{"compound": "SnTeZr", "space_group": "P4/nmm, #129", "method": "PBE+SOC", "remark": "doubtful", "density of states N(E) averaged over approximately E_F ± 0.2 eV [states/eV per atom]": 0.222}
{"compound": "C2NbSi", "space_group": "P-4m2, #115", "method": "GGA-PBE", "density of states N(E) averaged over approximately E_F ± 0.2 eV [states/eV per atom]": 0.658, "avg. Fermi velocity v_F [10⁵ m/s]": 3.352}